Calculated properties

Formula; Space group; System; Functional; Remark; Result
monoclinic zirconium oxide; #14; N_O–C_O; PBE0; a level of C_O–N_O may be missing; "pairing energy (C_O³⁺ + N_O⁻ -> (C_O-N_O)²⁺, positive means attraction) 2.60 eV; pairing energy (C_O²⁺ + N_O⁻ -> (C_O-N_O)⁺, positive means attraction) 2.44 eV; pairing energy (C_O²⁻ + N_O⁻ -> (C_O-N_O)³⁻, positive means attraction) -0.40 eV"
molybdenite (molybdenum(IV) sulfide); #194; O_S–C_S; hybrid DFT (HSE06); C_S–O_S(-1) has its parts in two layers; pairing energy (C_S⁻ + O_S⁰ -> (C_S-O_S)⁻, positive means attraction) -0.03 eV
α-quartz silicon dioxide; -; Mg_Si–Ga_Si; hybrid DFT (HSE06); -; pairing energy (Ga_Si⁻ + Mg_Si⁻ -> (Ga_Si-Mg_Si)²⁻, positive means attraction) -0.19 eV
gallium(III) nitride; -; O_N–Ge_Ga; DFT (r2SCAN); -; pairing energy (Ge_Ga⁺ + O_N⁺ -> (Ge_Ga-O_N)²⁺, positive means attraction) -0.84 eV
zinc(II) oxide; -; V_O–Si_Zn; hybrid DFT (HSE06); -; pairing energy (Si_Zn²⁺ + V_O⁰ -> (Si_Zn-V_O)²⁺, positive means attraction) -1.16 eV
2H-WS2; P63/mmc; Mo on W's site next to O on S's site; DFT (r2SCAN); -; pairing energy (Mo_W⁰ + O_S⁰ -> (Mo_W-O_S)⁰, positive means attraction) -0.04 eV
cubic indium sesquioxide; -; Hᵢ–Hf_In; hybrid DFT (HSE06); -; pairing energy (Hf_In⁺ + Hᵢ⁺ -> (Hf_In-Hᵢ)²⁺, positive means attraction) -0.33 eV
polar orthorhombic hafnium dioxide; #29; Ta_Hf–Al_Hf; DFT (r2SCAN); -; "pairing energy (Al_Hf⁰ + Ta_Hf⁺ -> (Al_Hf-Ta_Hf)⁺, positive means attraction) 0.26 eV; pairing energy (Al_Hf⁻ + Ta_Hf⁺ -> (Al_Hf-Ta_Hf)⁰, positive means attraction) 0.39 eV; pairing energy (Al_Hf⁻ + Ta_Hf⁰ -> (Al_Hf-Ta_Hf)⁻, positive means attraction) 0.08 eV; pairing energy (Al_Hf⁻ + Ta_Hf⁻ -> (Al_Hf-Ta_Hf)²⁻, positive means attraction) -0.10 eV"
A-lanthanum(III) oxide; -; Y_La–N_O; PBE0; -; "pairing energy (N_O⁰ + Y_La⁰ -> (N_O-Y_La)⁰, positive means attraction) 0.05 eV; pairing energy (N_O⁻ + Y_La⁰ -> (N_O-Y_La)⁻, positive means attraction) 0.00 eV"
hafnium orthosilicate; #141; Si_Hf–F_O; PBE0; -; "pairing energy (F_O⁺ + Si_Hf⁺ -> (F_O-Si_Hf)²⁺, positive means attraction) 0.78 eV; pairing energy (F_O⁺ + Si_Hf⁰ -> (F_O-Si_Hf)⁺, positive means attraction) 0.99 eV; pairing energy (F_O⁺ + Si_Hf⁻ -> (F_O-Si_Hf)⁰, positive means attraction) 1.57 eV; pairing energy (F_O⁺ + Si_Hf²⁻ -> (F_O-Si_Hf)⁻, positive means attraction) 1.88 eV"
cadmium(II) telluride; -; V_Te–As_Te; hybrid DFT (HSE06); -; pairing energy (As_Te⁻ + V_Te²⁺ -> (As_Te-V_Te)⁺, positive means attraction) 0.62 eV
sapphire (aluminium oxide); -; V_Al–Mg_Al; PBE0; "Mg_Al–v_Al(-4) may not be converged; Mg_Al–v_Al can rearrange into a lower defect; v_Al can rearrange into a lower defect"; pairing energy (Mg_Al⁻ + V_Al³⁻ -> (Mg_Al-V_Al)⁴⁻, positive means attraction) -1.12 eV
elemental silicon; -; Ge_Si–B_Si; hybrid DFT (HSE06); -; pairing energy (B_Si⁻ + Ge_Si⁰ -> (B_Si-Ge_Si)⁻, positive means attraction) -0.02 eV
InGaZnO4; P2/m; Ga on Zn's site next to a vacancy of Zn, an ordered alloy; hybrid DFT (HSE06); -; pairing energy (Ga_Zn⁺ + V_Zn²⁻ -> (Ga_Zn-V_Zn)⁻, positive means attraction) 0.89 eV
3C-carborundum; -; N_C–Al_Si; DFT (r2SCAN); -; pairing energy (Al_Si⁻ + N_C⁺ -> (Al_Si-N_C)⁰, positive means attraction) 1.04 eV
rutile SnO2; P42/mnm; F on O's site next to Sb on Sn's site; PBE0; -; pairing energy (F_O⁺ + Sb_Sn⁺ -> (F_O-Sb_Sn)²⁺, positive means attraction) -0.62 eV